[r²SCAN] Pb2Sn2S2TeSe (space group C2/m) (remark: doubtful: the cell and its end members may not have kept one structure): ΔH_mix relative to PbSnSSe (R-3m) and PbSnSTe (R-3m) = 7.248 meV per atom